Simulation summary

Co3Pt2Cu7 (P2/m); MACE-MPA-0 (machine-learned potential); formation energy per atom: 0.0 eV per atom
Zr<sub>2</sub>AlSi<sub>2</sub> (C2/c, #15); DFT-PBEsol; formation energy per atom: -0.8 eV per atom
ordered GaAs<sub>0.8</sub>Sb<sub>0.2</sub> (I-4m2, #119); DFT-r2SCAN; formation energy per atom: -0.4 eV per atom
In<sub>5</sub>S<sub>7</sub> (C2/m, #12); PET-MAD-S 1.6 (machine-learned potential); formation energy per atom: -0.7 eV per atom
Ag<sub>2</sub>SbTe<sub>2</sub>Se (Cmc2<sub>1</sub>, #36); DFT-HSE06 (remark: doubtful: it includes the strain energy of another functional's geometry); formation energy per atom: -0.1 eV per atom
Ta<sub>2</sub>Co<sub>3</sub>Sn (P6<sub>3</sub>/mmc, #194); DFT-PBEsol; formation energy per atom: -0.1 eV per atom
Ag<sub>4</sub>CuNi<sub>4</sub> (C2/m, #12); DFT-r2SCAN; formation energy per atom: 0.2 eV per atom
Sr<sub>2</sub>GeO<sub>4</sub> (P2<sub>1</sub>/m, #11); DFT-PBEsol; formation energy per atom: -2.6 eV per atom